Computed values

Q: What does r2SCAN+rVV10 give for Y2ZrGeSe6 in P2/c, No. 13?
A: The magnetic moment per atom is 0.00 μB per atom.

Task: estimate the DFT (r2SCAN) result for Al3O4 in C2/m.
Answer: magnetic moment per atom 0.00 μB per atom

Q: What does DFT (r2SCAN) give for SrIn2GeO6 in Ibca?
A: The magnetic moment per atom is 0.00 μB per atom.

Task: estimate the DFT (r2SCAN) result for BaTa5Ni3 in C2/m, No. 12.
Answer: magnetic moment per atom 0.01 μB per atom

Task: estimate the DFT (r2SCAN) result for TaSiO4 in C2, No. 5 (remark: the magnetic order is undecided).
Answer: magnetic moment per atom 0.02 μB per atom

Task: estimate the r2SCAN+rVV10 result for PdScAlTe5 in P3m1, No. 156.
Answer: magnetic moment per atom 0.00 μB per atom

Q: What does DFT (r2SCAN) give for PdTiF6 in Fm-3m, No. 225?
A: The magnetic moment per atom is 0.00 μB per atom.

Q: What does DFT (r2SCAN) give for Mg2ZnO3 in P-3m1, No. 164?
A: The magnetic moment per atom is 0.00 μB per atom.